With PBEsol, we obtain for Zn knocked out of GaN at +1% strain an energy stored in the Frenkel pair of 7.78 eV and a relaxation volume ΔV per pair of 12.9 Å³.